Computed values

Task: estimate the r²SCAN result for La2IrPt3Al4 (P-4m2, no. 115).
Answer: resistivity rise at 300 K 0.36 % per K, resistivity at 77 K 9.9 μΩ cm, resistivity of 8nm wire along best of three axes at 300 K 55 μΩ cm, current weighted mean free path at 300 K 3.2 nm, Drude lifetime at 300 K 6.1 fs and electronic thermal conductivity by Wiedemann Franz at 300 K 14 W/(m K)